Simulation summary

Formula; Space group; System; Method; Remark; Ionization energy [eV]
tetragonal Be2SnGeP4 (100) surface; I-4; 5.3 Å slab; DFT (r2SCAN); doubtful: the cells may differ in a second way, such as a distortion that only some of them made, so their differences needn't come from the stated change; 5.0